Computed values

[HISS] a Si dangling bond (backed by three C) with added SH near the interface of SiO2 on the polar faces of 4H-SiC, 0.8 Å into the 4H-SiC from interface 1, the Si face, (0001), of 4H-SiC against SiO2 (remark: one site in one model; shallow levels aren't counted; a lower structure may be missing; the passivant also bonds to other atoms): stable charge state in the p-type limit (EF at the top of the 4H-SiC valence band) = 1 e, equilibrium defect charge with EF aligned to the bottom of the conduction band of 4H-SiC = 0.00 e